{"formula": "amorphous SiO2 with 4.1 OH per nm², carrying the product of O-H* + Ru(EtCp)(dmpd) → O-Ru(EtCp)* + Hdmpd", "case": "H2 adsorbed, cell footprint 1.45 nm²", "xc": "rev-vdW-DF2//r2SCAN+rVV10", "remark": "not checked against measurements; one patch of a glass that a learned potential made; the precursor's own reaction is doubtful; the slab has a lower form", "molecular ΔE_ads (negative for binding) [eV]": -0.35}
{"formula": "clean (110) surface of tungsten", "case": "HfCl4 adsorbed on a full inhibitor layer of benzenethiol (bound by PhSH → C6H5* + S* + ½ H2; 2.0 per nm²), cell footprint 1.48 nm²", "xc": "rev-vdW-DF2//r2SCAN+rVV10", "remark": "not checked against measurements", "molecular ΔE_ads (negative for binding) [eV]": -1.11}
{"formula": "amorphous HfO2 with 6.7 OH per 100 Å² of surface", "case": "HfCl4 adsorbed on a full inhibitor layer of trimethoxy(phenyl)silane (bound by SiPh(OMe)3 + H* → SiC8H11O2* + CH4O; 2.5 per nm²), less one molecule per cell,, cell footprint 1.19 nm²", "xc": "HSE06-D3(BJ)//r2SCAN+rVV10", "remark": "not checked against measurements; includes a rearrangement of the surface; one patch of a glass that a learned potential made; the reference layer relaxed to a lower form", "molecular ΔE_ads (negative for binding) [eV]": -2.60}
{"formula": "amorphous Si3N4 with F and NH surface densities of 4.3 and 4.3 nm⁻², respectively", "case": "tetrakis(dimethylamido)hafnium adsorbed, cell footprint 1.16 nm²", "xc": "HSE06-D3(BJ)//r2SCAN+rVV10", "remark": "not checked against measurements; one patch of a glass that a learned potential made; the slab has a lower form", "molecular ΔE_ads (negative for binding) [eV]": -1.50}
{"formula": "clean (111) surface of copper", "case": "diethyl sulfide adsorbed, cell footprint 0.88 nm²", "xc": "RPBE//r2SCAN+rVV10", "remark": "not checked against measurements", "molecular ΔE_ads (negative for binding) [eV]": 0.17}
{"formula": "amorphous Al2O3 with 7.2 OH per 100 Å² of surface", "case": "MoCl5 adsorbed on a full inhibitor layer of benzenethiol (bound by PhSH + OH* → C6H5S* + H2O; 2.7 per nm²), cell footprint 1.11 nm²", "xc": "HSE06-D3(BJ)//r2SCAN+rVV10", "remark": "not checked against measurements; one patch of a glass that a learned potential made; the slab has a lower form", "molecular ΔE_ads (negative for binding) [eV]": -1.84}
{"formula": "bare TiN(100) surface", "case": "MoO2Cl2 adsorbed on a full inhibitor layer of hexamethyldisilazane (bound by SiMe3(NHSiMe3) → Si2C6H18N* + ½ H2; 1.7 per nm²), less one molecule per cell,, cell footprint 1.78 nm²", "xc": "optB88-vdW//r2SCAN+rVV10", "remark": "not checked against measurements; its electronic state is in doubt", "molecular ΔE_ads (negative for binding) [eV]": -4.58}
{"formula": "clean (0001) surface of ruthenium", "case": "(benzene)(1,3-cyclohexadiene)ruthenium adsorbed on a full inhibitor layer of (dimethylamino)trimethylsilane (bound by SiMe3(NMe2) → SiC5H14N* + ½ H2; 1.9 per nm²), cell footprint 1.57 nm²", "xc": "r2SCAN+rVV10", "remark": "not checked against measurements", "molecular ΔE_ads (negative for binding) [eV]": -0.64}
{"formula": "OH-terminated 4H-SiC(0001) (one OH per surface Si atom)", "case": "butanethiol adsorbed, cell footprint 0.98 nm²", "xc": "ωB97M-V//r2SCAN+rVV10", "remark": "not checked against measurements; on the hexagonally stacked one of this polytype's two terraces", "molecular ΔE_ads (negative for binding) [eV]": -0.57}
{"formula": "clean (110) surface of molybdenum", "case": "Mo(CO)6 adsorbed on a full inhibitor layer of butyl(dimethylamino)dimethylsilane (bound by SiMe2(nBu)(NMe2) → SiC8H20N* + ½ H2; 2.0 per nm²), cell footprint 1.54 nm²", "xc": "optB88-vdW//r2SCAN+rVV10", "remark": "not checked against measurements", "molecular ΔE_ads (negative for binding) [eV]": -0.68}